At the DFT-r2SCAN level, the recoil ejection of AlCl from the surface of Cl-modified Al(111) (1.2 Cl nm⁻² added to the bare surface) (kick along the outward normal to the group fragment of 1 Al and 1 Cl as a whole, which has 6 Al-Al bonds to the surface and whose Al lies 2.18 Å below the highest atom, 0.83 nm² cell at 0 K) (remark: this method missed its lab check on differences between elements' cohesive energies) shows a frozen-atom removal energy (to take neutral fragment of 1 Al and 1 Cl far away with every atom frozen) of 2.43 eV. At the DFT-HSE06 level, In on Hf's site near the interface of amorphous HfO2 on amorphous InGa3Zn2O8 (5.7 Å into the amorphous HfO2 from interface 1, at a site bonded to 7 O) (remark: one site in one model; a metastable level; this method missed its lab check; includes rebonding) shows a vertical level above valence band of amorphous InGa3Zn2O8 (charge 0 to -1) of 2.92 eV, a relaxation energy after the vertical transition (charge 0 to -1) of 1.70 eV and a mass-weighted displacement ΔQ between the charge states (0/-1) of 10.6 amu^½ Å. At the r2SCAN-D4//ωB97X-D3(BJ) level, the product complex of the gas-phase ligand exchange Ni(acac)2 + AlH(CH3)2 → NiH(acac) + Al(acac)(CH3)2 (triplet; acac: acetylacetonate) (remark: not checked against measurements; a ground state's spin is unsure) shows an enthalpy at 298 K relative to the separated reactants of -156.5 kJ/mol. According to r2SCAN+rVV10 with HSE06 band edges, interstitial Cr in 2H-MoSe2 (P63/mmc) (remark: a lower state may be missing; a further charge may be stable) has a lowest stable charge of 0.00 e. At the HISS level, the H_i-Ta_Hf complex in ordered Hf0.5Zr0.5O2 (Pc) (net magnetization 0 μB (q = 0), 1 μB (q = -1), metastable geometry for q = -1) (remark: such values missed their lab check) shows a relaxation energy (charge 0, from the geometry of charge -1) of 0.98 eV, a Huang Rhys factor (charge 0, from the geometry of charge -1) of 17, an effective phonon energy (charge 0, along the 0/-1 configuration coordinate) of 52 meV, a relaxation energy (charge -1, from the geometry of charge 0) of 0.96 eV, a Huang Rhys factor (charge -1, from the geometry of charge 0) of 17 and an effective phonon energy (charge -1, along the 0/-1 configuration coordinate) of 50 meV. According to LAK on r2SCAN geometries, an O atom (bonded to 2 In and 2 Zn; to 1 In and 2 Zn without the defect; 3.33 Å from the defect) at interstitial H (charge +1; as a hydroxyl; nearest metals Zn at 2.3 Å, Zn at 2.5 Å, In at 2.6 Å, In at 2.9 Å and Zn at 2.9 Å) in amorphous In-Zn-O with In:Zn = 1:3 (remark: such values missed their lab check; a learned potential made the glass; includes a lasting rearrangement of the glass) has a quadrupole coupling C_Q of ¹⁷O of 2.94 MHz. According to HISS, chlorine incorporated in place of oxygen in an amorphous In-Zn-O network (In-to-Zn ratio of 1 to 5) (on a fourfold-coordinated O site with Zn (1.96, 1.98, 2.00 Å) and In (2.23 Å) neighbors in the pristine host) (remark: a learned potential made the glass; not checked against measurements; one site in one model) has a Fermi level, counted upwards from the conduction band minimum, at which the ion takes two electrons and parts into a neutral O vacancy and a distant ion (charge +1) of 0.53 eV. At the RPBE ΔSCF on r2SCAN+rVV10 geometries level, a surface N atom (bonded to 5 Ti, and to Mg of the adsorbate; 0.1 Å above the adsorbate-free surface's top heavy atom) beside intact adsorbed MgCp2 on bare (100) face of TiN (surface coverage 0.86 nm⁻²) (remark: its lab check passed, but had no case like this; partly dissociated, with a bond stretched by over 18%) shows a core-level N 1s binding energy (from the Fermi level, calibrated to one measured line) of 397.12 eV and a core-level N 1s binding-energy shift (relative to the substrate's own line) of -0.10 eV. According to DFT-HSE06, the Au_Si defect in 3C-SiC (F-43m) (spin-polarized, total moment 2 μB at charge state +1 and 3 μB at charge state 0) (remark: such values missed their lab check) has an emission width at 0 K (electron capture at charge +1) of 0.32 eV. According to DD-PBE0 on HSE06 geometries, the Ru_Ge defect in rutile GeO2 (P4_2/mnm) (charge 0, spin 1, about D2h symmetry, nucleus: Ge with 6 O at 1.86 to 1.91 Å, 3.46 Å from the atom with the most spin, mean of 4 alike) has a quadrupole coupling eQVzz/h of ⁷³Ge of 17.8 MHz and a net spin on the atom (in its Voronoi cell) of 0.003 electrons. At the HSE06 on r2SCAN geometries level, 4H-SiC (P63mc) with Tl on 1.56% of the C sites (7.6×10²⁰ cm⁻³) (periodic array of neutral dopants, site beside 4 Si (hexagonal), at the undoped r2SCAN lattice, site symmetry 3m, no spin-orbit coupling) (remark: not checked against measurements; another form is close in energy, and other methods may prefer it) shows a dopant scattering potential for holes (rms matrix element times cell volume, between states 0.59 Å⁻¹ apart and 0.14 eV from the band edge) of 110 eV Å³. According to DFT-r2SCAN, the (11-20) surface of O2 Si1 (P3_121) (α-quartz structure, 17.2 Å slab, relaxed in the 1×1 cell, a corrugated cut whose sides interlock by 1.41 Å, with O outermost on both sides, on one of the slab's two faces, for the O atom 0.53 Å below the outermost atom) (remark: may depend on the slab's thickness; the slab may have begun to change phase, so it may depend on the thickness; the clean faces are a reconstruction, which may need heat to form) has an outward displacement from the bulk site of -1.76 Å, a lateral displacement from the bulk site of 1.81 Å, a Bader charge of -1.62 e and a shortest O-Si distance of 1.65 Å. According to HSE06 on r2SCAN+rVV10 geometries, non-polar orthorhombic (Pbcn) Hf0.75Zr0.25O2 with Ti on 6.25% of the cation sites (stress-free, one quasi-random Hf23Zr7Ti2O64 cell) (remark: not checked against measurements) has a highest filled level relative to the polar Pca21 phase's (aligned at the anions) of -0.39 eV and a lowest empty level relative to the polar Pca21 phase's (aligned at the anions) of 0.22 eV. According to r2SCAN+rVV10, the band of the symmetric Ge-B stretch of BH2 bonded to two Ge (one mode per cell) at the reacting site after the step B2H6(g) → BH3* + BH3(g) (at the two atoms of one dimer (bare Ge and bare Ge)) on otherwise H-covered Ge(001)-2×1 (2.6 nm² cell) (remark: the product may have lower forms) has a harmonic wavenumber of 464 cm-1 and a harmonic wavenumber with D in place of H of 438 cm-1. At the r2SCAN ΔSCF on r2SCAN+rVV10 geometries level, a Hf atom (in Cl3Hf; bonded to 3 Cl, and to 2 O of the surface) of reacted HfCl4 (split into Cl3Hf (on Hf and O) and Cl (on Hf)) on pristine am-HfO2 surface (surface coverage 0.84 nm⁻²) (remark: not checked against measurements; one small patch, and a learned potential made the glass; other products may be lower; less sure for a transition metal in a compound) shows a core-level Hf 4f7/2 binding-energy shift (relative to Hf bonded to 4 Cl in gaseous HfCl4) of -1.94 eV, an initial-state part of the Hf 4f7/2 shift (relative to Hf bonded to 4 Cl in gaseous HfCl4) of -0.81 eV and a final-state (screening) part of the Hf 4f7/2 shift (relative to Hf bonded to 4 Cl in gaseous HfCl4) of -1.13 eV. At the DFT-PBEsol level, O diffusion along the coincidence interface of Ru(0001) with N-terminated TiN(111) (matched at 16:13 surface cells, rotated by 13.9°, TiN strained by 0.3% and 0.3%) (remark: the same calculation in r2SCAN missed its lab check; an idealized interface; some host atoms leave their sites in the lowest form) shows an activation energy including any defect formation (along [2-1-10]) of 2.77 eV, an activation energy including any defect formation (along [01-10]) of 2.77 eV, an activation energy in the easiest direction minus the bulk's of 1.74 eV and an activation energy in the easiest direction minus the bulk's, plus the segregation energy of -0.22 eV. At the DFT-r2SCAN level, the N_i defect in cubic Sc2O3 (in the energetically most favorable arrangement on its migration route) (remark: a rival form or path lies close; not checked against measurements) shows a lowest principal value of the elastic dipole (positive if it expands the crystal) (charge +3, Fermi level at the valence band top) of 12.6 eV, a middle principal value of the elastic dipole (positive if it expands the crystal) (charge +3, Fermi level at the valence band top) of 15.7 eV and a highest principal value of the elastic dipole (positive if it expands the crystal) (charge +3, Fermi level at the valence band top) of 15.8 eV. At the harmonic transition-state theory on optB88-vdW//rev-vdW-DF2 level, the reaction AlH(N(CH3)2)2* → AlH(N(CH3)2)* + N(CH3)2* on Al-terminated NiAl(100) (remark: the same calculation in rev-vdW-DF2 missed its lab check on barriers) shows a log10 of the forward rate constant in s⁻¹ (200 °C) of 4.9, a log10 of the forward rate constant in s⁻¹ (300 °C) of 6.4, a log10 of the forward rate constant in s⁻¹ (400 °C) of 7.5, a log10 of the backward rate constant in s⁻¹ (300 °C, per site at unit coverages) of 7.4 and a log10 of the reaction probability per collision from the gas (300 °C) of 0.0. At the r2SCAN+rVV10 on rescaled r2SCAN geometries level, B at a vacancy trap on the N sublattice of C1 N1 Ti2 (I4_1/amd) (remark: not checked against measurements) shows a log10 of the vacancies per host atom needed to trap half of the B (100 °C) of -53.5, a log10 of the vacancies per host atom needed to trap half of the B (400 °C) of -29.8 and a log10 of the vacancies per host atom needed to trap half of the B (800 °C) of -18.9. According to DD-PBE0 on HSE06 geometries, the Zr_Al-Mg_Al complex in wurtzite AlN (charge +1, spin 1/2, about Cs symmetry, nucleus: Zr with 5 N at 2.03 to 2.91 Å, part of the defect, 5.03 Å from the atom with the most spin) has a quadrupole coupling eQVzz/h of ⁹¹Zr of -15.3 MHz and a net spin on the atom (in its Voronoi cell) of 0.002 electrons. According to optB86b-vdW, a bilayer of GaSe-type GaInS2 (S-In-Ga-S from the bottom) on SnS2 in AbC BaaB stacking (stacking listed bottom to top, anions in uppercase, layers strained to a common in-plane lattice constant) (remark: not checked against measurements) has a valence band maximum relative to the vacuum above of -6.240 eV and a conduction band minimum relative to the vacuum above of -5.097 eV. According to DFT-r2SCAN, a vacant O site near the interface of orthorhombic-phase HfO2(100) on amorphous SiO2 (5.7 Å from interface 1 in a-SiO2, coordinated by 2 Si) (remark: one site in one model; a metastable level in HSE06; includes a wider rearrangement of the stack; the same calculation in HSE06 missed its lab check) has a transition level above valence band of orthorhombic HfO2 (+2/+1) of 2.17 eV and a transition level above valence band of orthorhombic HfO2 (+1/0) of 1.20 eV. According to DFT-r2SCAN, an O vacancy with added H near the interface of amorphous La2O3 on amorphous SiO2 (0.5 Å into the amorphous La2O3 from interface 1) (remark: one site in one model; the glass itself may hold the carrier; the passivant doesn't stay bonded at the defect; a nearby site is lower; a lower state of another sort isn't counted; includes a wider rearrangement of the stack; an unsure charge correction; the same calculation in HSE06 missed its lab check) has a transition level above valence band of amorphous La2O3 (+3/+1) of 0.91 eV. At the DD-PBE0 on HSE06 geometries level, the F_O-Al_Si complex in zircon (ZrSiO4) (charge -1, spin 1/2, about Cs symmetry, nucleus: O with 1 Si at 1.62 Å and 2 Zr at 2.15 to 2.34 Å, 2.34 Å from the atom with the most spin) shows an isotropic ¹⁷O hyperfine coupling a of 1.40 MHz, an axial ¹⁷O hyperfine coupling b (A∥ = a + 2b) of -0.64 MHz, a quadrupole coupling eQVzz/h of ¹⁷O of -3.14 MHz and a net spin on the atom (in its Voronoi cell) of 0.010 electrons. At the DFT-r2SCAN level, an O atom (bonded to 1 Ga and 2 Zn; 2.68 Å from the defect) at interstitial H (charge -1; as H on metal; nearest metals Zn at 1.7 Å, Zn at 1.8 Å, Ga at 3.0 Å, Ga at 3.1 Å and Ga at 3.1 Å) in amorphous Ga-Zn-O with Ga:Zn = 1:1 (remark: not checked against measurements; a learned potential made the glass; usually not the lowest form at this charge; without the cell's charged background, about 0.2 eV higher per unit of positive charge; with the core hole its sign may differ) shows an initial-state O 1s binding-energy shift (relative to its element's mean in the defect-free film) of -0.71 eV and an initial-state O 1s binding-energy shift (relative to the same atom without the defect) of -0.37 eV. According to HSE06 ΔSCF on r2SCAN geometries, B on Ga's site next to Ca on Ga's site in wurtzite GaN (P63mc) (charge -1, atom: B with 3 N at 1.46 to 1.56 Å, part of the defect) (remark: such values missed their lab check, which had only other elements) has a core-level B 1s binding-energy shift (relative to B on Ga's site at charge 0) of -0.67 eV. According to HSE06 on r2SCAN geometries, an O atom (bonded to 4 Zn; 2.88 Å from the defect) at an O vacancy holding one H (charge +1; as H on metal; the missing O was bonded to 2 Ga and 2 Zn; nearest metals Ga at 1.8 Å, Ga at 1.9 Å, Zn at 2.5 Å, Zn at 2.7 Å and Zn at 3.3 Å) in amorphous In-Ga-Zn-O (In:Ga:Zn = 1:1:4) (remark: such values missed their lab check; a learned potential made the glass; includes a lasting rearrangement of the glass; the sign means little, as η is near 1) has a quadrupole coupling C_Q of ¹⁷O of -2.10 MHz. At the DD-PBE0 on HSE06 geometries level, the Hf_Si-Hf_Si complex in β-Si3N4 (charge -1, spin 1/2, about C1 symmetry, nucleus: Si with 4 N at 1.68 to 1.75 Å, 3.0 Å from the atom with the most spin) (remark: the isotropic part lacks core polarization) shows an isotropic ²⁹Si hyperfine coupling a of -2.67 MHz and an axial ²⁹Si hyperfine coupling b (A∥ = a + 2b) of -2.97 MHz. At the DFT-r2SCAN level, the Si_Al-Ga_Al complex in corundum (Al2O3) (charge state -1) (remark: such values missed their lab check, which had only other elements) shows an initial-state Al 2p binding-energy shift from the perfect crystal (mean over 3 atoms 3.0 Å from the defect's centre) of -0.36 eV and an initial-state Al 2p binding-energy shift from the perfect crystal (mean over 2 atoms 3.8 Å from the defect's centre) of -0.52 eV. At the DFT-PBEsol level, polar orthorhombic (Pca21) HfO2 with Al on 3.12% of the cation sites and P on 3.12% of the cation sites (relaxed lattice parameters and positions (zero stress), one Hf30AlPO64 SQS, no configurational averaging) (remark: a more distorted form of the stress-free polar phase is lower) shows a mean static permittivity (at fixed strain) of 23.3, a static permittivity along the long axis a (at fixed strain) of 19.8, a static permittivity along b (at fixed strain) of 25.0 and a static permittivity along the polar axis c (at fixed strain) of 25.0. According to r2SCAN+rVV10//rev-vdW-DF2, C2H5 adlayer on Al-terminated D0_23 ZrAl3(110) (A = 1.47 nm²) (remark: not checked against measurements) has a mean formation energy per adsorbate (0.7 per nm², against CH4(g) and H2(g)) of 1.09 eV, a mean formation energy per adsorbate (2.0 per nm², against CH4(g) and H2(g)) of 1.05 eV, a mean formation energy per adsorbate (4.1 per nm², against CH4(g) and H2(g)) of 1.13 eV, a mean formation energy per adsorbate (4.8 per nm², against CH4(g) and H2(g)) of 1.14 eV, a mean formation energy per adsorbate (5.4 per nm², against CH4(g) and H2(g)) of 1.21 eV and a mean formation energy per adsorbate (6.1 per nm², against CH4(g) and H2(g)) of 1.26 eV. According to LAK on r2SCAN geometries, an O atom (bonded to 3 In and 1 Ga; 3.71 Å from the defect) at interstitial H (charge -1; as a hydroxyl; nearest metals Ga at 2.3 Å, Ga at 2.5 Å, In at 2.5 Å, Ga at 2.9 Å and In at 3.0 Å) in amorphous In-Ga-O with In:Ga = 1:2 (remark: such values missed their lab check; a learned potential made the glass; metals trap two of the electrons, and in HSE06 such forms are almost never as stable as charge +1; includes a lasting rearrangement of the glass) has a quadrupole coupling C_Q of ¹⁷O of -1.58 MHz.